Simulation summary

We ran PBEsol on the AuCr4GeC2(11-20) surface (P-6m2) (4.3 Å film) and found that its average distance from each atom to its closest neighbor is 2.048 Å, its film thickness measured between the outermost atomic centers is 2.959 Å and its minimum interatomic distance is 1.857 Å.
We ran r2SCAN on the Pb2RuNaO6(001) surface (P21/c) (16.1 Å film) and found that its average distance from each atom to its closest neighbor is 2.022 Å, its film thickness measured between the outermost atomic centers is 15.90 Å and its minimum interatomic distance is 1.794 Å.